Hf dopant at the fcc-Cu Σ17[001](410) STGB (area per solute atom of 0.79 nm²) was studied in RPBE (remark: only its sign in r2SCAN was checked against measurements), where its Rice-Wang change in the work of separation per solute atom (negative if embrittling) (solute left where the cleavage finds it) equals 1.41 eV.

gaseous Al(OEt)2 (name: diethoxoaluminium) was studied in binary-encounter-Bethe (BEB) theory on G0W0 levels//ωB97X-D3(BJ) (remark: not checked against measurements), where its electron energy at the peak of the ionization cross section equals 76 eV.

Within PBEsol, Zn on Zr's site at the prismatic ⟨a⟩ edge dislocation in Zr [P63/mmc] (Burgers vector 1/3⟨11-20⟩, line along [0001], glide plane (1-100), one defect per 10.2 Å of line) (remark: the same calculation in r2SCAN missed its lab check in other metals) is found to have a binding energy to the dislocation (positive if they attract) of 0.52 eV.

A Si dangling bond (backed by three O) with Sb in place of the Si (charge 0; 3.0 Å into the amorphous SiO2 from the interface; nearest its centre are Sb at 0.0 Å, O at 1.9 Å and O at 1.9 Å) in a stack of SiO2 on (001)-oriented Si was studied in PBEsol on HSE06 geometries (remark: atoms' shifts narrowly missed their lab check; one small model of the interface), where its initial-state Si 2p binding-energy shift caused by the defect (one atom 3.5 Å from the defect's centre) equals -0.22 eV, its initial-state O 1s binding-energy shift caused by the defect (one atom 3.6 Å from the defect's centre, the lower in value of 2 sorts there) equals -0.05 eV, its initial-state O 1s binding-energy shift caused by the defect (one atom 3.6 Å from the defect's centre, the higher in value of 2 sorts there) equals 0.07 eV, its initial-state O 1s binding-energy shift caused by the defect (mean over 2 atoms 3.7 Å from the defect's centre) equals 0.07 eV, its initial-state Si 2p binding-energy shift caused by the defect (one atom 3.8 Å from the defect's centre) equals 0.02 eV and its initial-state O 1s binding-energy shift caused by the defect (one atom 3.8 Å from the defect's centre) equals -0.12 eV.